Computed values

Crystal  Symmetry  Case  Theory  Remark  Result
iridium  Fm-3m, No. 225  molybdenum as a solute on the (111) face, unreconstructed vicinal (332) surface, close-packed B-type steps (triangular microfacet), terrace width 12.5 Å, one Mo per 8.1 Å of step length, relative to Mo substituting for a surface Ir atom at the terrace center  r²SCAN+rVV10 on rescaled PBEsol geometries  not checked against measurements  E_site (solute replacing Ir at the step edge) -0.07 eV; relative energy of the solute on a first-layer Ir lattice site at the base of the step -0.35 eV; site energy E_site as an adatom attached to the step edge (bulk reference for the extra host Ir atom) 0.85 eV; terrace adatom site energy E_site (bulk reference for the extra host Ir atom) 1.77 eV
Al3Sc  Pm-3m  Ga on Al's site at the coherent twin boundary on (111), a mirror twin, relative to its site in the bulk  RPBE on rescaled r²SCAN geometries (VASP)  not checked against measurements  E_seg (0.0 Å from the fault midplane, coordinated by 8 Al + 4 Sc) -0.028 eV; E_seg (2.3 Å from the fault midplane, coordinated by 8 Al + 4 Sc) 0.020 eV
Ag  Fm-3m  Au on Ag's site at the coherent twin boundary on (111), relative to its site in the bulk  r²SCAN (VASP)  not checked against measurements  relative energy of the site with local hexagonal stacking at a distance of 0.0 Å from the middle of the fault 0.003 eV; relative energy of the site with local cubic stacking at a distance of 2.4 Å from the middle of the fault 0.001 eV; relative energy of the site with local cubic stacking at a distance of 4.8 Å from the middle of the fault 0.000 eV
metallic rhodium  Fm-3m, No. 225  copper as a solute on the (111) face, unreconstructed vicinal (332) surface, close-packed B-type steps (triangular microfacet), terrace width 12.3 Å, one Cu per 8.0 Å of step length, relative to Cu substituting for a surface Rh atom at the terrace center  RPBE on rescaled PBEsol geometries  not checked against measurements  E_site (solute replacing Rh at the step edge) -0.20 eV; relative energy of the solute on a first-layer Rh lattice site at the base of the step 0.29 eV; site energy E_site as an adatom attached to the step edge (bulk reference for the extra host Rh atom) -0.03 eV; terrace adatom site energy E_site (bulk reference for the extra host Rh atom) 0.51 eV